Calculated properties

r2SCAN with HSE06 band edges run on AlGaAs2(001)–WC interface (remark: this method failed a lab check: a barrier's change between two contacts on one III–V crystal; this method failed a lab check: a barrier's change between two nitrides or other such compounds on Si or Ge) finished: n-SBH = 0.886 eV, p-SBH = 0.853 eV
r2SCAN+rVV10 run on F-43m AlP(100) on P42/nmc ZrO2(100), fit 2 finished: work of separation = 2.23 J/m², shortest interatomic distance across the interface = 1.79 Å, interfacial dipole = 1.91 eV
r2SCAN+rVV10 run on Al(100) [Fm-3m] deposited on BaAu2P4(111) [Fddd], fit 3 finished: shortest interatomic distance across the interface = 2.40 Å, interfacial dipole = 0.226 eV
r2SCAN run on orthorhombic tungsten iron boride (WFeB) (Pnma) finished: D_calc = 13.25 g/cm3, decomposition energy (negative if stable) = 14 meV atom⁻¹, crystal binding energy relative to isolated atoms = 6.58 eV atom⁻¹, density of states at the Fermi level = 0.57 per eV per atom
HSE06+SOC run on In0.3125Ga0.6875As/Al0.4375Ga0.5625As0.9375Sb0.0625 on GaAs(001) finished: conduction band offset ΔEc (positive if lower in the first layer) = 0.646 eV, valence band offset ΔEv (positive if lower in the second layer) = 0.241 eV, calculated bandgap of the first layer = 0.878 eV, calculated bandgap of the second layer = 1.77 eV
r2SCAN+rVV10 run on Ta5Ge3(101) [I4/mcm] deposited on Ag2O3(010) [Fdd2] (remark: this method failed a lab check: work of separation) finished: work of separation = 9.22 J/m²
r2SCAN+rVV10 with HSE06 band edges run on CuAlSe2(101) [I-42d] with a RbTmS2(0001) [R-3m] overlayer (remark: 4f levels left out) finished: valence band offset ΔEv (positive if lower in the substrate) = 1.51 eV, conduction band offset ΔEc (positive if lower in the substrate) = 2.38 eV
r2SCAN+rVV10 run on BaSnO3(100) [Pm-3m] deposited on MgAl2O4(100) [Fd-3m] finished: shortest interatomic distance across the interface = 1.93 Å